Formula; Case; Theory; Remark; Core-level In 3d binding-energy shift (relative to its element's mean in the defect-free film) [eV]
amorphous In-Zn oxide (In:Zn = 1:5); "In atom (with a share of the trapped electrons; neighbours O at 2.14, 2.20, 2.33, 2.37 and 2.43 Å; nearest metal Zn at 2.90 Å; 1.94 Å from the defect) at an O vacancy (charge 0; the missing O was bonded to 2 In and 2 Zn; nearest metals Zn at 1.7 Å, In at 1.9 Å, In at 2.3 Å, Zn at 2.3 Å and Zn at 2.9 Å)"; HSE06 ΔSCF on r2SCAN geometries; "not checked against measurements; a learned potential made the glass; it may ionize in a larger cell"; -0.49